| Formula | Symmetry | Case | Method | Remark | Result |
|---|---|---|---|---|---|
| yttrium scandium indium nitride Y<sub>2</sub>Sc<sub>2</sub>InN<sub>5</sub> | C2/m | oxygen atom occupying a nitrogen lattice site (O<sub>N</sub>) (next to 2 In, 1 Sc and 3 Y), 1/15 substitution | r2SCAN+D3(BJ) | - | calculated widest band gap in the vicinity of the Fermi level 1.185 eV; calculated E<sub>LUMO</sub> − E<sub>HOMO</sub> 0.000 eV |
| titanium vanadium oxide TiV<sub>3</sub>O<sub>8</sub> | P2/m | - | PBE+U | - | N(E) within ~0.4 eV of E<sub>F</sub> 0.311 states/eV per atom; degree of spin polarisation around E<sub>F</sub> 100 %; largest local spin magnetic moment μ<sub>spin</sub> 1.370 μB |
| TiMoS<sub>2</sub>Se<sub>2</sub> | P-6m2 | - | GFN1-xTB (tight binding) | - | N(E) within ~0.4 eV of E<sub>F</sub> 0.678 states/eV per atom |
| KSbS2 | C2/c | (001) surface, 5.9 Å film | DFT (PBE) | - | specific surface energy 0.1 J/m^2 |
| vanadium nitride VN | P6<sub>3</sub>/mmc | - | WC | - | N(E) within ~0.4 eV of E<sub>F</sub> 0.474 states/eV per atom |
| hafnium tin sulfide HfSn<sub>3</sub>S<sub>8</sub> | R-3m | phosphorus atom occupying a sulfur lattice site (P<sub>S</sub>) (next to 3 Sn), 1/32 substitution | optB88-vdW | - | total magnetic moment per cell 1 μB; largest local spin magnetic moment μ<sub>spin</sub> 0.508 μB |
| SnGeS<sub>2</sub>Se<sub>2</sub> | Pm | isolated sheet, 2-layer | r2SCAN+rVV10 | doubtful | VBM depth below vacuum 6.4 eV |
| Ti | - | slab model of the (0001) surface, approximately 9 Å thick, with Ta on the outermost Ti sites | DFT (PBEsol) | - | electron work function 5.0 eV |